DFT results

Task: estimate the HSE06 on r²SCAN geometries result for an ordered alloy with As on 1 of 8 P sites in InP (F-43m) (neutral In8P7As cell of symmetry F-43m, in tension along [111], other stresses relaxed) (remark: on a coarse k-mesh that may miss the band edges).
Answer: band gap (from the highest filled to the lowest empty level, so zero if the guest adds carriers, at r2SCAN's highest stress) 0.09 eV

Task: estimate the PBEsol at r²SCAN's lattice result for the hydrogen-beryllium pair (Hᵢ–Be_C) in cubic diamond (carbon) (charge 0, Cs symmetry, local vibrational mode: the highest of 3, an asymmetric C-H-Be stretch) (remark: may depend on the cell's size and k-points).
Answer: harmonic wavenumber 2628 cm-1

Q: What does PBE0-D3(BJ)//ωB97X-D3(BJ) give for the gas-phase ligand exchange PtF6 + SiH2I2 → PtF5I + SiH2FI (remark: not checked against measurements; DFT didn't confirm the whole path; strong spin-orbit coupling is left out)?
A: The transition-state enthalpy at 298 K (relative to the separated reactants, triplet path, step 2 of 2) is -167.0 kJ/mol.

Q: What does PBE0-D3(BJ)//ωB97X-D3(BJ) give for gas-phase ligand exchange between InF₃ and In(CH₃)₃ to form In(CH₃)F₂ and In(CH₃)₂F (remark: not checked against measurements)?
A: The reaction enthalpy at 298 K is -88.4 kJ/mol.

Q: What does r²SCAN + transition-state theory with a kT/h prefactor give for a Si dangling bond (backed by two Si and one O) near the interface of Al2O3 on Si(001) (0.6 Å into the Si from interface 2, the lower (001) face of Si against Al2O3, total charge 0, reaction: Si-H + H′2 → Si-H′ + HH′) (remark: one path at one site in one model; the same calculation in HSE06 missed its lab check)?
A: The log10 of the zero-point-corrected forward rate per second (at 125 °C) is -11.5, the log10 of the zero-point-corrected forward rate per second (at 400 °C) is -1.3, the log10 of the zero-point-corrected reverse rate per second (at 125 °C) is -11.4 and the log10 of the zero-point-corrected reverse rate per second (at 400 °C) is -1.2.

Task: estimate the TASK result for an O vacancy near the interface of amorphous Al₂O₃ on the (001) surface of bixbyite In₂O₃ (in the amorphous Al₂O₃, 0.0 Å away from interface 2) (remark: one site in one model; shallow levels aren't counted; the defect moves or rebonds away from this site; includes a wider rearrangement of the stack; a lower structure may be missing).
Answer: stable charge with the Fermi level at the VBM of bixbyite In2O3 2 e and stable charge with the Fermi level at the CBM of bixbyite In2O3 0.00 e

Q: What does r²SCAN+rVV10 give for a C atom (bonded to 3 H and N; one of 8 alike) of intact adsorbed Zr(NMe2)4 on clean (100) surface of germanium with p(2×2) ordering of buckled dimers (coverage = 0.78/nm2)?
A: The shortest bond length C-H is 1.09 Å, the longest bond length C-H is 1.10 Å, the bond length C-N is 1.47 Å and the height above the adsorbate-free surface's top heavy atom is 1.4 Å.

Task: estimate the r²SCAN with a full core hole result for an O atom (neighbours Ga at 1.87 Å (which has 4 O), Ga at 1.95 Å (5 O), Ga at 2.02 Å (5 O)) in amorphous Ga-Zn oxide (Ga:Zn = 5:1) (defect-free, quenched sample 8, 1 eV broadening, energy scale calibrated to ZnO's measured peak) (remark: such values missed their lab check; a learned potential made the glass).
Answer: onset of the O K-edge absorption (where the cross-section reaches 0.25 Mb) 532.64 eV, centroid of the O K-edge absorption (over 528 to 548 eV) 538.83 eV, peak energy of the O K-edge absorption (1st of 4 peaks) 534.1 eV, peak energy of the O K-edge absorption (2nd of 4 peaks) 537.9 eV, peak energy of the O K-edge absorption (3rd of 4 peaks) 541.7 eV and peak energy of the O K-edge absorption (4th of 4 peaks) 546.5 eV

Task: estimate the rev-vdW-DF2 result for Rh(100) slab with a SiCl adsorbate layer (slab cell with a surface area of 1.16 nm²) (remark: a forced packing, past saturation).
Answer: mean formation energy per adsorbate (12.0 per nm², against SiH4(g), HCl(g) and H2(g)) -2.42 eV and mean formation energy per adsorbate (13.8 per nm², against SiH4(g), HCl(g) and H2(g)) -1.73 eV

Task: estimate the RPBE-D3(0) on r²SCAN+rVV10 geometries result for one Br atom on free-standing monolayer 1H-MoS₂ with O in place of one S of the upper face (where it lands from above).
Answer: net spin moment 1 μB

Task: estimate the r²SCAN + one-dimensional multiphonon theory with HSE06 coupling result for a rhenium atom occupying a titanium lattice site (Re_Ti) in rutile titanium(IV) oxide (spin state with total moment 1 μB for defect charge +2 and 2 μB for defect charge +1, metastable form of the defect at charge +1) (remark: depends on the cell's size; the host also self-traps holes; from an extrapolated curve; depends on where the coupling is taken; such values missed their lab check badly, and real capture can be far faster).
Answer: direct multiphonon capture cross-section at 300 K (hole capture at charge +1) 1.1e-17 cm²

Q: What does rev-vdW-DF2//r²SCAN+rVV10 give for the reaction GeH3Cl(g) → GeH3* + Cl* (dissociative adsorption) at neighbouring atoms of two dimers in one row (bare Si and bare Si) on H/Si(001)-(2×1), H-covered everywhere but the reaction site (in-plane supercell area 2.36 nm²) (remark: not checked against measurements)?
A: The adsorption energy before reaction (negative if bound) is -0.62 eV and the reaction energy (from the separated reactants to the product) is -2.92 eV.